{"compound": "Pb6CdSnS8", "space_group": "#10", "method": "r²SCAN", "V/N [Å³/atom]": 25.6}
{"compound": "3R-MoSe2", "method": "PET-OMat-S+D3(BJ) (machine-learned potential)", "V/N [Å³/atom]": 19.7}
{"compound": "CuAuSn6", "space_group": "R-3", "method": "SevenNet-0 (machine-learned potential)", "V/N [Å³/atom]": 25.0}
{"compound": "HfNbCrN3", "space_group": "C2", "method": "GGA-PBEsol", "V/N [Å³/atom]": 10.2}
{"compound": "KYCoCl6", "space_group": "P312", "method": "r²SCAN", "V/N [Å³/atom]": 28.7}
{"compound": "HfTi2Si3", "space_group": "P-1", "method": "GGA-PBEsol", "V/N [Å³/atom]": 15.3}
{"compound": "Sc5TiZn6", "space_group": "Immm", "method": "HSE06", "V/N [Å³/atom]": 18.4}
{"compound": "Sr2In6Sn", "space_group": "#164", "method": "GGA-PBEsol", "V/N [Å³/atom]": 27.8}